| Compound | Symmetry | Functional | Result |
|---|---|---|---|
| CsCl-type VMn | - | r2SCAN+rVV10 | calculated E_gap 0.0 eV |
| Na₆CeO₅ | I4mm | r2SCAN+rVV10 | cell volume per atom 14 Å³/atom |
| LiTl₂GaF₆ | Fm3̄m | HSE06 | calculated E_gap 5.5 eV |
| Sr2ZnSb2 | Pmmn | r2SCAN | cell volume per atom 32 Å³/atom |